Computed values

Calculations on electrons in the conduction band of monoclinic Cu<sub>2</sub>MgSiSe<sub>3</sub>S (space group Cm) with r2SCAN + SOC yield a Seebeck coefficient at 900 K (doping 1e+18 per cm³) of -447 μV/K, a Seebeck coefficient at 900 K (doping 1e+19 per cm³) of -257 μV/K and a Seebeck coefficient at 900 K (doping 1e+20 per cm³) of -127 μV/K. Calculations on rhombohedral Ag<sub>3</sub>VSe<sub>3</sub>S (space group R3m) with r2SCAN+rVV10 and r2SCAN yield a strongest infrared line of 396 cm-1, a strongest infrared line's intensity of 195 km/mol, a total infrared intensity of 404 km/mol and a highest polar longitudinal frequency of 405 cm-1.